Simulation summary

According to r2SCAN meta-GGA, Y3RhIr2Zn3 [P-62m] has a CIELAB lightness of 80, a redness (a*) of 1, a b* coordinate in CIELAB colour space of -2 and a C* (CIELAB color) of 2.
At the r²SCAN+rVV10 level, Cs2Pm2US6 [C2/m] shows an E_f of -2.05 eV/atom.
According to HSE06 hybrid DFT, NiF3 [C2/m] has a theoretical lowest direct bandgap of 3.08 eV.
According to r2SCAN meta-GGA, SrNiRhGe2 [P4/nmm] has an average partial charge on strontium by Bader partitioning of 1.37 e, an average partial charge on nickel by Bader partitioning of -0.46 e, an average partial charge on rhodium by Bader partitioning of -0.60 e and an average partial charge on germanium by Bader partitioning of -0.16 e.